With r2SCAN meta-GGA, we obtain for the (100) surface of ZrHf3O8 (Cmmm) (10.3 Å film) a nearest-neighbor distance averaged over all atoms of 2.018 Å, a separation of the film's two opposite outermost atomic planes of 9.436 Å and a minimum distance between any two atoms of 1.964 Å.
Calculations on a (101̄0)-oriented Sc₂Pb surface (P6₃/mmc) (slab thickness = 13.3 Å) with DFT (PBE) yield a nearest-neighbor distance averaged over all atoms of 3.010 Å, a separation of the film's two opposite outermost atomic planes of 11.94 Å and a minimum distance between any two atoms of 2.958 Å.